Simulation summary

Task: estimate the r2SCAN result for Sc3AgGa2 (P4/mmm).
Answer: L* value 79, CIELAB a* 1, CIELAB b* 5 and CIELAB chroma C* 5

Q: What does r2SCAN give for Mg3Al2 (P4132)?
A: The L* value is 94, the CIELAB a* is 0.00, the CIELAB b* is 0.00 and the CIELAB chroma C* is 1.

Q: What does r2SCAN give for Sc3Au2In3 (P-62m)?
A: The L* value is 77, the CIELAB a* is 1, the CIELAB b* is 3 and the CIELAB chroma C* is 3.

Task: estimate the r2SCAN result for Y3RuCu2 (P4/mmm).
Answer: L* value 77, CIELAB a* -3, CIELAB b* 8 and CIELAB chroma C* 8

Q: What does r²SCAN+rVV10 give for RbK2SnSb3 (Cm)?
A: The L* value is 66, the CIELAB a* is -2, the CIELAB b* is -3 and the CIELAB chroma C* is 4.

Task: estimate the r²SCAN+rVV10 result for Ba2AuSb2 (C2/m).
Answer: L* value 71, CIELAB a* 1, CIELAB b* 0.00 and CIELAB chroma C* 1

Task: estimate the r2SCAN result for Ta2Ru5Rh (Pbam).
Answer: L* value 79, CIELAB a* 5, CIELAB b* -8 and CIELAB chroma C* 10

Task: estimate the r²SCAN+rVV10 result for Ir3AuBi8 (R-3).
Answer: L* value 82, CIELAB a* -1, CIELAB b* 2 and CIELAB chroma C* 2

Task: estimate the r2SCAN result for YRh2Zn4 (P4_2/mnm).
Answer: L* value 82, CIELAB a* 1, CIELAB b* 2 and CIELAB chroma C* 2

Q: What does r2SCAN give for Mg2CuIn (P63/mmc)?
A: The L* value is 89, the CIELAB a* is -3, the CIELAB b* is -3 and the CIELAB chroma C* is 4.

Q: What does r2SCAN give for Mo2FeB2 (molybdenum iron boride) (Immm)?
A: The L* value is 80, the CIELAB a* is 1, the CIELAB b* is 5 and the CIELAB chroma C* is 5.

Task: estimate the r2SCAN result for Hf3Cu2Al7 (R-3m).
Answer: L* value 81, CIELAB a* -1, CIELAB b* 2 and CIELAB chroma C* 2

Task: estimate the r²SCAN+rVV10 result for CaLa3P4 (Pm-3m).
Answer: L* value 57, CIELAB a* 0.00, CIELAB b* -2 and CIELAB chroma C* 2

Q: What does r2SCAN give for Hf2InN (R3m)?
A: The L* value is 76, the CIELAB a* is 0.00, the CIELAB b* is 0.00 and the CIELAB chroma C* is 1.

Task: estimate the r2SCAN result for PuMn2Si2 (I4/mmm).
Answer: L* value 76, CIELAB a* 1, CIELAB b* 3 and CIELAB chroma C* 3

Task: estimate the r2SCAN result for Tm3Ir3Ga8 (Immm).
Answer: L* value 76, CIELAB a* -1, CIELAB b* 2 and CIELAB chroma C* 3

Q: What does r2SCAN give for Cu2NiS4 (Imma)?
A: The L* value is 77, the CIELAB a* is -1, the CIELAB b* is 4 and the CIELAB chroma C* is 4.

Task: estimate the r2SCAN result for YPd4Zn3 (R-3m).
Answer: L* value 79, CIELAB a* 7, CIELAB b* 10 and CIELAB chroma C* 12

Q: What does r2SCAN give for Ca3NiIn3Si2 (P-62m)?
A: The L* value is 80, the CIELAB a* is -1, the CIELAB b* is 7 and the CIELAB chroma C* is 7.

Q: What does r²SCAN+U give for MnIrO4 (I4_1md)?
A: The L* value is 58, the CIELAB a* is -3, the CIELAB b* is -4 and the CIELAB chroma C* is 5.

Q: What does r2SCAN give for HfPd3Au2 (Cmmm)?
A: The L* value is 78, the CIELAB a* is 0.00, the CIELAB b* is 0.00 and the CIELAB chroma C* is 0.00.

Q: What does r2SCAN give for BaAuGe (P-6m2)?
A: The L* value is 80, the CIELAB a* is -11, the CIELAB b* is 17 and the CIELAB chroma C* is 20.

Q: What does r2SCAN give for NaTl-type LiZn (Fd-3m)?
A: The L* value is 96, the CIELAB a* is -3, the CIELAB b* is 11 and the CIELAB chroma C* is 11.

Q: What does r2SCAN give for Rh3B (Cmcm)?
A: The L* value is 86, the CIELAB a* is -1, the CIELAB b* is 4 and the CIELAB chroma C* is 4.